DFT results

| Compound | System | Method | Remark | Result |
|---|---|---|---|---|
| Mo-substituted ZnO (P63mc, Zn-site dopant fraction 2.08%, dopant density 8.8×10²⁰ cm⁻³) | neutral dopants in a periodic supercell, undoped r2SCAN lattice parameters, without SOC | r2SCAN | the same calculation in HSE06 missed its lab check | electron optical mass parallel to c for the rigid-band host at equal carrier concentration 0.509 mₑ; m*_opt ⊥ c (undoped host, rigid bands, same n) 0.530 mₑ |
| thermal ALD of NbSi2 on Si-terminated NbSi2(10-12) from NbCp(CO)4, then SiCl4, then H2 | doses: 10 Pa for 2 s then 100 Pa for 10 s then 100 Pa for 10 s, with 5 s purges | a mean-field microkinetic model on optB88-vdW//rev-vdW-DF2 (worse than guessing on published processes) | this model missed its lab check; the model has no sink for the precursor's carbon, so any that stays limits growth; saturation is unsure, as dense layers rebuild the surface; no growth of NbSi2, with solid SiC favoured; that may be false, as this functional puts deposition too far uphill | net Nb gain per ALD cycle at a substrate temperature of 100 °C 0.00 atoms/nm²; net Si gain per ALD cycle at a substrate temperature of 100 °C 0.00 atoms/nm²; net Nb gain per ALD cycle at a substrate temperature of 200 °C 0.00 atoms/nm²; net Si gain per ALD cycle at a substrate temperature of 200 °C 0.00 atoms/nm²; net Nb gain per ALD cycle at a substrate temperature of 300 °C 0.00 atoms/nm²; net Si gain per ALD cycle at a substrate temperature of 300 °C 0.00 atoms/nm² |
| bare Mo(110) slab | Cl atom (in C10H9ClHf; bonded to Hf, and to 3 Mo of the surface) of reacted HfCp2Cl2 (split into C10H9ClHf (on Mo), H (on Mo) and Cl (on Mo)), 0.89 nm⁻² coverage | r2SCAN+rVV10 | other products may be lower | interatomic distance between bonded Cl and Hf atoms 2.73 Å; min. Cl-Mo bond length (to surface) 2.59 Å; max. Cl-Mo bond length (adsorbate-substrate) 2.77 Å; vertical offset Δz from the highest non-H atom of the pre-adsorption surface 2.1 Å |
| Ti(HCl)NCl2* → TiNCl2* + HCl* on N/Ti-terminated TiN(100) | - | harmonic transition-state theory on RPBE//rev-vdW-DF2 | a bond is so stretched that an adsorbate may be little more than its pieces; freeing the products takes more than this barrier; a reactant or product has no intact minimum | log10 of the forward rate constant in s⁻¹ at 200 °C 13.0; log10 of the forward rate constant in s⁻¹ at 300 °C 13.0; log10 of the forward rate constant in s⁻¹ at 400 °C 13.0 |